According to HSE06 on r²SCAN+rVV10 geometries, a vacancy of N at the 180° domain wall on (10-10) in wurtzite AlN (the zigzag inversion boundary IDB*, charge +1, one defect per 185 Å² of wall) (remark: not checked against measurements; uncorrected for its images' field, which can attract the wall) has a binding energy to the wall (positive if they attract) of 0.215 eV and a size of its energy difference between the two domains of 0.000 eV.